{"compound": "CeFe2GeC", "space_group": "Cmcm", "method": "r²SCAN", "total magnetic moment per atom [μB per atom]": 0.00}
{"compound": "NaBiS2", "space_group": "I4_1/amd", "method": "r2SCAN+rVV10", "mass per unit volume [g/cm³]": 5.34, "formation energy with respect to competing phases [meV per atom]": 22, "E_coh per atom [eV/atom]": 3.33}
{"compound": "Cs2Ba(O2)2", "space_group": "I-42d", "method": "r²SCAN", "total magnetic moment per atom [μB per atom]": 0.00}
{"compound": "SrCo2H6", "space_group": "Pmma", "method": "r²SCAN", "total magnetic moment per atom [μB per atom]": 0.00}
{"compound": "NiCoO2", "space_group": "P4/mmm", "method": "r2SCAN+U+rVV10", "maximum atomic magnetic moment μ_max [μB]": 2.58, "saturation magnetic polarisation J_s [T]": 0.00, "lowest energy among non-FM spin configurations, referenced to FM [meV per magnetic atom]": -91}
{"compound": "Cs2Al2Sb2O7", "space_group": "P-3m1", "method": "HSE", "calculated electronic band gap [eV]": 4.63}
{"compound": "RbHgClF2", "space_group": "C2/m", "method": "r2SCAN+rVV10", "total magnetic moment per atom [μB per atom]": 0.00}
{"compound": "Ti2Fe4SnSb", "space_group": "R-3m", "system": "double counting: fixed, kelvin: 600", "method": "PBEsol+DMFT at 600 K with a fixed double counting", "magnetic-ion character at the poorer band edge in DMFT, set to 0 if gapless or if a wide band determines the gap [%]": 0.0}
{"compound": "Re3Al", "space_group": "Pm-3n", "method": "GGA-PBE", "mass per unit volume [g/cm³]": 16.41, "formation energy with respect to competing phases [meV per atom]": 236, "E_coh per atom [eV/atom]": 6.69, "DOS at E_F [per eV per atom]": 0.66}
{"compound": "Cs2CrSe2", "space_group": "Ibam", "method": "r2SCAN+rVV10", "heat of formation [eV/atom]": -1.11}
{"compound": "ScNi2Ge2", "space_group": "I4/mmm", "method": "r²SCAN", "heat of formation [eV/atom]": -0.60}
{"compound": "Ti3S2Br4", "space_group": "Cm", "method": "r²SCAN", "maximum atomic magnetic moment μ_max [μB]": 1.02}
{"compound": "La4Pt11Au3", "space_group": "R-3m", "method": "r²SCAN", "heat of formation [eV/atom]": -0.90}
{"compound": "RbMoF4", "space_group": "P4/mbm", "method": "r²SCAN", "maximum atomic magnetic moment μ_max [μB]": 1.66, "saturation magnetic polarisation J_s [T]": 0.00, "lowest energy among non-FM spin configurations, referenced to FM [meV per magnetic atom]": -31}
{"compound": "LiPbF3", "space_group": "P63", "method": "r2SCAN+rVV10", "average volume per atom [Å3/atom]": 12.2}
{"compound": "KGdPt4", "space_group": "F-43m", "method": "r²SCAN", "shear modulus [GPa]": 58, "modulus of elasticity in tension [GPa]": 155}